When an O atom (bonded to 1 H at 0.97 Å, 2 Ga at 1.87 to 2.27 Å and 1 Zn at 2.17 Å; bonded to the added H; 5.0 Å into the amorphous InGaZnO4 from the interface) at interstitial H (charge +1; 5.0 Å into the amorphous InGaZnO4 from the interface) in a stack of amorphous InGaZnO4 with an amorphous SiO2 overlayer (model #2) is calculated with HSE06 (remark: one small model of the interface; includes a wider rearrangement of the stack), the net charge on O from ground-state IAO population analysis is -0.79 e.
When an O atom (bonded to 2 Al at 1.87 to 1.89 Å and 2 Zr at 2.19 to 2.21 Å; 0.4 Å into the amorphous ZrO2 from the interface) in a stack of bilayer of a-ZrO2 on top of a-Al2O3 is calculated with HSE06 (remark: one small model of the interface), the net charge on O from ground-state IAO population analysis is -0.85 e.
When an O atom (bonded to 1 Si at 1.64 Å and 2 Hf at 2.19 to 2.22 Å; 4.5 Å from the defect's centre; 0.9 Å into the amorphous HfO2 from the interface) at an O vacancy (charge 0; 3.1 Å into the amorphous SiO2 from the interface) in a stack of bilayer of a-HfO2 on top of a-SiO2 is calculated with HSE06 (remark: one small model of the interface), the net charge on O from ground-state IAO population analysis is -0.85 e.
We ran HSE06 on an O atom (bonded to 1 H at 0.99 Å, 1 Zn at 2.04 Å and 2 In at 2.22 to 2.30 Å; bonded to the added H; 2.9 Å into the amorphous InGaZnO4 from the interface) at an O vacancy with added NH (charge +2; 1.4 Å into the amorphous InGaZnO4 from the interface) in a stack of bilayer of a-Al2O3 on top of a-InGaZnO4 (remark: one small model of the interface; includes a wider rearrangement of the stack; the passivant doesn't stay bonded at the defect) and found that its net charge on O from ground-state IAO population analysis is -0.88 e.
We ran HSE06 on an O atom (bonded to 2 Si at 1.61 to 1.62 Å with an angle of 139°; 3.8 Å from the defect's centre; 3.0 Å into the amorphous SiO2 from the interface) at a Si dangling bond (backed by three Si, a centre of the Pb family) with added Cl (charge 0; 0.2 Å into the Si from the interface) in a stack of SiO2 on Si(001) (model 3) (remark: one small model of the interface) and found that its net charge on O from ground-state IAO population analysis is -0.92 e.
When an O atom (bonded to 2 Si at 1.62 to 1.63 Å with an angle of 124°; 3.0 Å into the amorphous HfSiO4 from the interface) in a stack of HfSiO4 on Si(001) is calculated with HSE06 (remark: one small model of the interface), the net charge on O from ground-state IAO population analysis is -0.91 e.
We ran HSE06 on HSE06+D3(BJ) geometries on an O atom (bonded to 2 Al at 1.71 to 1.75 Å with an angle of 133°; 6.0 Å into the amorphous Al2O3 from the interface) in a stack of amorphous Al2O3 on monolayer WSe2 (remark: one small model of the interface) and found that its net charge on O from ground-state IAO population analysis is -0.94 e.
When an O atom (bonded to 3 Al at 1.76 to 1.93 Å; 4.4 Å from the defect's centre; 1.4 Å into the amorphous Al2O3 from the interface at the N face (000-1) of Al0.25Ga0.75N) at an O vacancy (charge +2; 1.1 Å into the amorphous Al2O3 from the interface at the N face (000-1) of Al0.25Ga0.75N) in a stack of Al0.25Ga0.75N(0001)–Al2O3 interface structure is calculated with HSE06 (remark: one small model of the interface; the glass has partly ordered; includes a wider rearrangement of the stack), the net charge on O from ground-state IAO population analysis is -0.91 e.
We ran HSE06 on an O atom (bonded to 1 H at 0.98 Å, 1 Al at 2.01 Å and 1 In at 2.12 Å; bonded to the added H; 0.7 Å into the amorphous In3GaZn2O8 from the interface) at an O vacancy with added 2 H (charge +2; 2.0 Å into the amorphous In3GaZn2O8 from the interface) in a stack of bilayer of a-Al2O3 on top of a-In3GaZn2O8 (remark: one small model of the interface; includes a wider rearrangement of the stack; the passivant doesn't stay bonded at the defect) and found that its net charge on O from ground-state IAO population analysis is -0.75 e.
We ran HSE06 on an O atom (bonded to 2 Si at 1.61 to 1.66 Å with an angle of 145°; 3.6 Å from the defect's centre; 1.6 Å into the amorphous SiO2 from the interface at the C face (000-1) of 4H-SiC) at interstitial C (charge 0; 0.4 Å into the amorphous SiO2 from the interface at the C face (000-1) of 4H-SiC) in a stack of model 3 of the polar SiO2/4H-SiC interfaces (remark: one small model of the interface; a lower structure may be missing) and found that its net charge on O from ground-state IAO population analysis is -0.90 e.
We ran HSE06 on an O atom (bonded to 1 Si at 1.61 Å and 1 Zr at 2.04 Å with an angle of 157°; 0.9 Å into the amorphous SiO2 from the SiO2/Hf0.5Zr0.5O2 interface nearest the channel's upper face) in a stack of Hf0.5Zr0.5O2 on Si(001) with an interfacial SiO2 layer (remark: one small model of the interface) and found that its net charge on O from ground-state IAO population analysis is -0.89 e.
We ran HSE06 on an O atom (bonded to 1 Ga at 1.82 Å and 1 Hf at 1.89 Å with an angle of 149°; at the interface) in a stack of HfO2 on GaAs(110) (remark: one small model of the interface) and found that its net charge on O from ground-state IAO population analysis is -0.74 e.
We ran HSE06 on an O atom (bonded to 1 H at 0.97 Å and 2 Al at 1.85 to 2.05 Å; bonded to the added H; 3.9 Å into the amorphous Al2O3 from the interface at the N face (000-1) of GaN) at interstitial H (charge +1; 3.5 Å into the amorphous Al2O3 from the interface at the N face (000-1) of GaN) in a stack of GaN(0001)–Al2O3 interface structure (remark: one small model of the interface; the glass has partly ordered; includes a wider rearrangement of the stack) and found that its net charge on O from ground-state IAO population analysis is -0.77 e.
When an O atom (bonded to 4 Hf at 2.03 to 2.32 Å; 2.5 Å from the defect's centre; 3.3 Å into the amorphous HfO2 from the interface) at an O vacancy (charge 0; 4.4 Å into the amorphous HfO2 from the interface) in a stack of bilayer of a-HfO2 on top of a-In3GaZn2O8 is calculated with HSE06 (remark: one small model of the interface), the net charge on O from ground-state IAO population analysis is -0.76 e.
We ran HSE06 on an O atom (bonded to 3 Hf at 2.05 to 2.14 Å; 3.8 Å from the defect's centre; 4.1 Å into the amorphous HfO2 from the interface) at interstitial H (charge -1; 4.2 Å into the amorphous HfO2 from the interface) in a stack of amorphous HfO2 on amorphous Al2O3 (remark: one small model of the interface; includes a wider rearrangement of the stack) and found that its net charge on O from ground-state IAO population analysis is -0.76 e.
When an O atom (bonded to 2 Si at 1.60 to 1.64 Å with an angle of 146°; 3.2 Å from the defect's centre; 0.8 Å into the amorphous SiO2 from the interface) at a Si dangling bond (backed by two Si and one Ge, a model of the Pb1 centre) (charge -1; 0.7 Å into the Si0.75Ge0.25 from the interface) in a stack of SiO2 on Si0.75Ge0.25(001) strained to Si is calculated with HSE06 (remark: one small model of the interface; the alloy is an ordered stand-in), the net charge on O from ground-state IAO population analysis is -0.92 e.
We ran HSE06 on an O atom (bonded to 3 Al at 1.73 to 2.01 Å; 1.4 Å from the defect's centre; 2.3 Å into the amorphous Al2O3 from the interface) at an O vacancy with added 2 H (charge +2; 1.4 Å into the amorphous Al2O3 from the interface) in a stack of bilayer of a-Al2O3 on top of a-InGaZn4O7 (remark: one small model of the interface; includes a wider rearrangement of the stack) and found that its net charge on O from ground-state IAO population analysis is -0.91 e.